DFT results

Formula; Symmetry; Method; Remark; Mixing enthalpy with respect to I4mm MgSn3O4 and I4mm MgGe3O4 [meV per atom]
Ge2MgO4Sn; I4mm; LDA; doubtful: it includes the strain energy of another functional's geometry; 10.53